First-principles data

crystal  system  theory  remark  result
α-gallium oxide  fluorine interstitial defect, -1 charge state, excluding phonon scattering by free carriers, isotropic average  HSE06 (partly with r²SCAN force constants) + T-matrix and Boltzmann transport  the same calculation in r2SCAN missed its lab check on dopants that give free carriers; the defect's scattering is probably a little low  lattice thermal conductivity at 300 K (1e17 defects/cm³) 14.7 W/(m K); lattice thermal conductivity at 300 K (1e18 defects/cm³) 14.7 W/(m K); lattice thermal conductivity at 300 K (1e19 defects/cm³) 14.6 W/(m K); lattice thermal conductivity at 300 K (1e20 defects/cm³) 13.7 W/(m K); lattice thermal conductivity at 300 K (1e21 defects/cm³) 9.80 W/(m K)
alpha-alumina  hydrogen replacing oxygen, defect charge -2, 1 unpaired spin, H shifted off its lattice site, akin to an interstitial-vacancy complex, no phonon scattering by electrons or holes, 1E20 defects/cc, mean over crystal directions  r²SCAN + T-matrix and Boltzmann transport  this method missed its lab check on dopants that give free carriers; the defect's scattering is probably a little low; leaves out scattering by the defect's spin or reorientation  lattice thermal conductivity at 300 K (with only the defect's force-constant change) 24.8 W/(m K)